First-principles data

- CaCd2As2 [P-3m1], +3% biaxial strain in the (0001) plane: MACE-MPA-0 (machine-learned potential) (remark: without LO-TO splitting) maximum zone-center phonon frequency (no LO-TO splitting) 152 cm^-1
- tetragonal MoGa₂O₆ [P4₂/mnm]: DFT-r2SCAN (remark: without LO-TO splitting) maximum zone-center phonon frequency (no LO-TO splitting) 842 cm^-1
- cubic ordered Mg₀.₇₅Zn₀.₂₅O [Pm3̄m], +2.4% shear strain between [001] and [110]: rigid-ion Morse (force field) (remark: without LO-TO splitting) maximum zone-center phonon frequency (no LO-TO splitting) 656 cm^-1
- rhombohedral ScCuO₂ [R3m], on the lattice of CuGaO2: DFT-PBEsol (remark: without LO-TO splitting) maximum zone-center phonon frequency (no LO-TO splitting) 606 cm^-1